## NbAgSiO5 (Cc, no. 9)
r2SCAN meta-GGA results
ε_elec from r2SCAN: 4.25

## CdNO3Br (Pc, no. 7)
r2SCAN meta-GGA results
ε_elec from r2SCAN: 3.18

## Nb3Pb2CsO10 (Pmc21, no. 26)
r2SCAN meta-GGA results
ε_elec from r2SCAN: 4.92

## TlRb3F4 (Pm-3m, no. 221)
r2SCAN meta-GGA results
ε_elec from r2SCAN: 2.48

## In4CdI2Br4 (P4/mnc, no. 128)
r2SCAN meta-GGA results
ε_elec from r2SCAN: 6.63

## h-BN (P63/mmc)
r2SCAN meta-GGA results
ε_elec from r2SCAN: 3.88
observed: electronic permittivity = 4.95 (hexagonal, in the basal plane, 300 K)

## Ca2SbI (R-3m, no. 166)
r2SCAN meta-GGA results
ε_elec from r2SCAN: 6.11

## Ruddlesden–Popper Nb2SrLi2O7 (I4/mmm, no. 139)
r2SCAN meta-GGA results
ε_elec from r2SCAN: 4.68

## rhombohedral pyrochlore Zn2La3Sb3O14
r2SCAN meta-GGA results
ε_elec from r2SCAN: 4.14

## GaInBr2 (Pmma, no. 51)
r2SCAN meta-GGA results
ε_elec from r2SCAN: 7.30

## HgMoO4 (C2/c)
r2SCAN meta-GGA results
ε_elec from r2SCAN: 4.95

## SnGeF4 (P21, no. 4)
r2SCAN meta-GGA results
ε_elec from r2SCAN: 3.26

## Sc2Sr3O5I2 (I213, no. 199)
r2SCAN meta-GGA results
ε_elec from r2SCAN: 3.64

## InCdPS (Pmn21, no. 31)
r2SCAN meta-GGA results
ε_elec from r2SCAN: 7.37

## LuScB2O6 (R-3, no. 148)
r2SCAN meta-GGA results
ε_elec from r2SCAN: 3.44

## SnCs2F6 (P-3m1, no. 164)
r2SCAN meta-GGA results
ε_elec from r2SCAN: 2.14

## wurtzite-derived CdGeN2
r2SCAN meta-GGA results
ε_elec from r2SCAN: 6.11

## MgCd2P2 (P-3m1)
r2SCAN meta-GGA results
ε_elec from r2SCAN: 11.92

## Zn2PCl (Pna21, no. 33)
r2SCAN meta-GGA results
ε_elec from r2SCAN: 5.44

## HgPb2O2F2 (C2/m, no. 12)
r2SCAN meta-GGA results
ε_elec from r2SCAN: 4.20

## GaZn2CuTe4 (I-42m, no. 121)
r2SCAN meta-GGA results
ε_elec from r2SCAN: 9.46

## TiGa2ZnN4 (P-42m, no. 111)
r2SCAN meta-GGA results
ε_elec from r2SCAN: 6.34

## NaTaXe2Cl6 (Fm-3m)
r2SCAN meta-GGA results
ε_elec from r2SCAN: 3.03

## tetrarooseveltite (BiAsO4)
r2SCAN meta-GGA results
ε_elec from r2SCAN: 4.98